## Sn5PbO8 [P2/m]
SevenNet-0 (machine-learned potential) results
remark: doubtful: it relaxed to a cell whose proportions differ from the given one's by over 8%
Hill-averaged shear modulus GH: 22.49 GPa
Young's modulus (Voigt–Reuss–Hill average): 58.55 GPa
highest zone-center phonon frequency of the computed cell: 566.9 cm-1
alloy formation enthalpy from the Pbam parent compounds Pb3O4 and Sn3O4: 72.41 meV per atom
Hill-averaged Poisson ratio: 0.301
longitudinal sound speed in the polycrystalline material: 3.478 km/s

## monoclinic Ag16SiGe [C2/m, monoclinic]
GGA-PBEsol results
Hill-averaged shear modulus GH: 25.33 GPa
Young's modulus (Voigt–Reuss–Hill average): 70.90 GPa
highest zone-center phonon frequency of the computed cell: 180.9 cm-1
alloy formation enthalpy from the I4/mmm parent compounds Ag8Ge and Ag8Si: 0.271 meV per atom
Hill-averaged Poisson ratio: 0.400
longitudinal sound speed in the polycrystalline material: 3.856 km/s

## rhombohedral NiGeO3 [R-3, rhombohedral]
GGA-PBEsol results
Hill-averaged shear modulus GH: 95.95 GPa
Young's modulus (Voigt–Reuss–Hill average): 249.8 GPa
second-order elastic constant C11: 371.6 GPa
second-order elastic constant C12: 162.1 GPa
second-order elastic constant C13: 133.3 GPa
second-order elastic constant C33: 302.9 GPa

## cubic Rh4NiPt3Ge4 [P-43m, cubic]
PET-OMat-S (machine-learned potential) results
Hill-averaged shear modulus GH: 62.67 GPa
Young's modulus (Voigt–Reuss–Hill average): 168.3 GPa
highest zone-center phonon frequency of the computed cell: 261.9 cm-1
alloy formation enthalpy from the F-43m parent compounds RhPtGe and RhNiGe: 6.004 meV per atom
Hill-averaged Poisson ratio: 0.343
longitudinal sound speed in the polycrystalline material: 4.739 km/s

## monoclinic Mg3ZnS3Te [Pm, monoclinic]
GGA-PBEsol results
Hill-averaged shear modulus GH: 17.58 GPa
Young's modulus (Voigt–Reuss–Hill average): 47.62 GPa
highest zone-center phonon frequency of the computed cell: 344.4 cm-1
Hill-averaged Poisson ratio: 0.355
longitudinal sound speed in the polycrystalline material: 4.982 km/s
transverse sound velocity vt of the polycrystalline aggregate: 2.365 km/s

## monoclinic CaCdV2O7 [C2, monoclinic]
MACE-MPA-0 (machine-learned potential) results
Hill-averaged shear modulus GH: 28.41 GPa
Young's modulus (Voigt–Reuss–Hill average): 76.09 GPa
highest zone-center phonon frequency of the computed cell: 897.5 cm-1
alloy formation enthalpy from the C2/m parent compounds Ca2V2O7 and Cd2V2O7: -0.402 meV per atom
Hill-averaged Poisson ratio: 0.339
longitudinal sound speed in the polycrystalline material: 5.667 km/s

## tetragonal IrRhGa8Al2 [I422, tetragonal]
PET-OMat-S (machine-learned potential) results
Hill-averaged shear modulus GH: 45.30 GPa
Young's modulus (Voigt–Reuss–Hill average): 117.1 GPa
highest zone-center phonon frequency of the computed cell: 416.1 cm-1
alloy formation enthalpy from the I4/mcm parent compounds IrGa4Al and RhGa4Al: 0.257 meV per atom
Hill-averaged Poisson ratio: 0.292
longitudinal sound speed in the polycrystalline material: 4.570 km/s

## hexagonal Sc3Pt2Ag3 [P-62m, hexagonal]
MACE-MPA-0 (machine-learned potential) results
Hill-averaged shear modulus GH: 34.38 GPa
Young's modulus (Voigt–Reuss–Hill average): 90.16 GPa
second-order elastic constant C11: 137.8 GPa
second-order elastic constant C12: 63.78 GPa
second-order elastic constant C13: 56.01 GPa
second-order elastic constant C33: 100.9 GPa

## cubic Ta5W3 [Im-3m, cubic]
PET-MAD-S 1.6 (machine-learned potential) results
Hill-averaged shear modulus GH: 49.21 GPa
Young's modulus (Voigt–Reuss–Hill average): 134.8 GPa
second-order elastic constant C11: 218.2 GPa
second-order elastic constant C12: 148.8 GPa
second-order elastic constant C44: 62.18 GPa
highest zone-center phonon frequency of the computed cell: 167.0 cm-1

## Rh5NiIn6 [P2/m]
PET-OMat-S (machine-learned potential) results
Hill-averaged shear modulus GH: 44.97 GPa
Young's modulus (Voigt–Reuss–Hill average): 121.9 GPa
Hill-averaged Poisson ratio: 0.355
longitudinal sound speed in the polycrystalline material: 4.386 km/s
transverse sound velocity vt of the polycrystalline aggregate: 2.080 km/s
Debye temperature derived from elastic moduli: 272.0 K

## tetragonal LiCuAg2Cl4 [I-42m, tetragonal]
GFN1-xTB (tight binding) results
Hill-averaged shear modulus GH: 6.59 GPa
Young's modulus (Voigt–Reuss–Hill average): 18.76 GPa
second-order elastic constant C11: 45.40 GPa
second-order elastic constant C12: 35.84 GPa
second-order elastic constant C13: 39.57 GPa
second-order elastic constant C33: 49.49 GPa

## Co5Pd4Ni [P3m1]
EAM (force field) results
Hill-averaged shear modulus GH: 56.04 GPa
Young's modulus (Voigt–Reuss–Hill average): 151.7 GPa
second-order elastic constant C11: 263.3 GPa
second-order elastic constant C12: 154.6 GPa
second-order elastic constant C13: 115.4 GPa
second-order elastic constant C33: 261.3 GPa

## monoclinic SnTeO5 [C2/c, monoclinic]
MACE-MPA-0 (machine-learned potential) results
Hill-averaged shear modulus GH: 20.92 GPa
Young's modulus (Voigt–Reuss–Hill average): 53.77 GPa
highest zone-center phonon frequency of the computed cell: 799.4 cm-1
Hill-averaged Poisson ratio: 0.285
longitudinal sound speed in the polycrystalline material: 3.859 km/s
transverse sound velocity vt of the polycrystalline aggregate: 2.115 km/s

## ScPdAg [Cmcm]
SevenNet-0 (machine-learned potential) results
Hill-averaged shear modulus GH: 23.99 GPa
Young's modulus (Voigt–Reuss–Hill average): 67.04 GPa
Hill-averaged Poisson ratio: 0.397
longitudinal sound speed in the polycrystalline material: 4.194 km/s
transverse sound velocity vt of the polycrystalline aggregate: 1.732 km/s
Debye temperature derived from elastic moduli: 222.9 K

## MnCo5Ga2 [I4/mmm]
PET-OMat-S (machine-learned potential) results
Hill-averaged shear modulus GH: 72.89 GPa
Young's modulus (Voigt–Reuss–Hill average): 189.9 GPa
second-order elastic constant C11: 290.8 GPa
second-order elastic constant C12: 47.02 GPa
second-order elastic constant C13: 139.7 GPa
second-order elastic constant C33: 209.8 GPa

## Sc3Cu2AgSe6 [P-31m]
GGA-PBEsol results
Hill-averaged shear modulus GH: 30.19 GPa
Young's modulus (Voigt–Reuss–Hill average): 80.76 GPa
highest zone-center phonon frequency of the computed cell: 271.2 cm-1
Hill-averaged Poisson ratio: 0.337
longitudinal sound speed in the polycrystalline material: 4.510 km/s
transverse sound velocity vt of the polycrystalline aggregate: 2.235 km/s

## tetragonal Ti6MoCu [I4/mmm, tetragonal]
EAM (force field) results
remark: doubtful: it relaxed to a cell whose proportions differ from the given one's by over 8%
Hill-averaged shear modulus GH: 42.81 GPa
Young's modulus (Voigt–Reuss–Hill average): 114.8 GPa
second-order elastic constant C11: 205.2 GPa
second-order elastic constant C12: 45.26 GPa
second-order elastic constant C13: 109.3 GPa
second-order elastic constant C33: 145.5 GPa

## hexagonal Y6CoSb2 [P-62m, hexagonal]
PET-OMat-S (machine-learned potential) results
Hill-averaged shear modulus GH: 30.94 GPa
Young's modulus (Voigt–Reuss–Hill average): 78.87 GPa
second-order elastic constant C11: 97.36 GPa
second-order elastic constant C12: 45.57 GPa
second-order elastic constant C13: 39.81 GPa
second-order elastic constant C33: 82.88 GPa

## Fe9Al2In10 [C2]
PET-OMat-S (machine-learned potential) results
Hill-averaged shear modulus GH: 41.10 GPa
Young's modulus (Voigt–Reuss–Hill average): 106.5 GPa
highest zone-center phonon frequency of the computed cell: 335.4 cm-1
alloy formation enthalpy from the C2/m parent compounds Fe3Al4 and Fe3In4: 21.91 meV per atom
Hill-averaged Poisson ratio: 0.295
longitudinal sound speed in the polycrystalline material: 4.258 km/s

## FePd8CuNi [Cm]
EAM (force field) results
Hill-averaged shear modulus GH: 51.66 GPa
Young's modulus (Voigt–Reuss–Hill average): 141.8 GPa
highest zone-center phonon frequency of the computed cell: 215.4 cm-1
alloy formation enthalpy from the C2/m parent compounds FePd8Cu2 and FePd8Ni2: 0.592 meV per atom
Hill-averaged Poisson ratio: 0.373
longitudinal sound speed in the polycrystalline material: 4.783 km/s

## orthorhombic Ba4TeSeH4 [Cmmm, orthorhombic]
HSE results
Hill-averaged shear modulus GH: 16.84 GPa
Young's modulus (Voigt–Reuss–Hill average): 43.27 GPa
alloy formation enthalpy from the I4/mmm parent compounds Ba2TeH2 and Ba2SeH2: 10.56 meV per atom
Hill-averaged Poisson ratio: 0.285
longitudinal sound speed in the polycrystalline material: 3.370 km/s
transverse sound velocity vt of the polycrystalline aggregate: 1.849 km/s

## monoclinic RuCo5Ni4 [Pm, monoclinic]
MACE-MPA-0 (machine-learned potential) results
Hill-averaged shear modulus GH: 101.8 GPa
Young's modulus (Voigt–Reuss–Hill average): 263.8 GPa
Hill-averaged Poisson ratio: 0.295

## monoclinic K4TlInCl6 [C2/m, monoclinic]
HSE results
Hill-averaged shear modulus GH: 8.43 GPa
Young's modulus (Voigt–Reuss–Hill average): 21.83 GPa
alloy formation enthalpy from the Immm parent compounds K2TlCl3 and K2InCl3: -0.006 meV per atom
Hill-averaged Poisson ratio: 0.295
longitudinal sound speed in the polycrystalline material: 3.153 km/s
transverse sound velocity vt of the polycrystalline aggregate: 1.701 km/s

## La4Ag3Sn [I4/mmm]
PET-OMat-S (machine-learned potential) results
Hill-averaged shear modulus GH: 15.61 GPa
Young's modulus (Voigt–Reuss–Hill average): 42.28 GPa
second-order elastic constant C11: 73.12 GPa
second-order elastic constant C12: 30.99 GPa
second-order elastic constant C13: 41.73 GPa
second-order elastic constant C33: 59.30 GPa